PBEsol ΔSCF on r2SCAN+rVV10 geometries gives an N atom (in C12H30HfN3; bonded to 2 C and Hf; accepting an H bond from N; one of 3 alike) of the adsorbed product of the step N-H* + Hf(NEt2)4 → N-Hf(NEt2)3* + HNEt2 on β-Si3N4 (0001) facet functionalized with NH2 at 6.0/nm² and NH at 6.0/nm² (coverage = 0.67/nm2) (remark: its lab check passed, but had no case like this; the product may have lower forms) a N 1s core-level binding energy (CLBE, from the surface's pre-adsorption vacuum level, aligned to one measured peak) of 401.41 eV and a N 1s CLS relative to the substrate component of 0.86 eV.